Computed values

At the HISS level, N_O with added H near the a-HfO2/a-In2O3 interface (2.3 angstroms inside the In2O3 (amorphous) from interface 1) (remark: one site in one model; includes a wider rearrangement of the stack; the passivant doesn't stay bonded at the defect; its depth differs with its charge; not checked against measurements) shows a passivation reaction energy at the midgap Fermi level of amorphous In2O3, chemical potential set by H2 molecules (negative if exothermic) of -2.74 eV.